a-InGaZnO$_4$ (low density, 4.75 g/cc), metal with a share of the trapped electrons at an O vacancy (charge 0)
functional: HSE06 ΔSCF on r2SCAN geometries
remark: not checked against measurements; a learned potential made the glass; some sites aren't minima in HSE06; some sites include a lasting rearrangement of the glass
Ga 2p core-level shift (CLS) averaged over 16 Ga sites and referenced to the mean Ga binding energy in the defect-free film: -0.47 eV
lowest Ga 2p binding energy shift among 16 Ga sites with respect to the Ga average in the defect-free film: -1.01 eV
Ga 2p binding energy minus its mean over Ga atoms in the defect-free film, highest of 16 sites where the atom in question is Ga: -0.07 eV
intersite spread in the chemical shift of the Ga 2p photoelectron binding energy (1σ, restricted to the 16 sites where that atom is Ga): 0.32 eV
In 3d core-level shift (CLS) averaged over 32 In sites and referenced to the mean In binding energy in the defect-free film: -0.30 eV
lowest In 3d binding energy shift among 32 In sites with respect to the In average in the defect-free film: -1.17 eV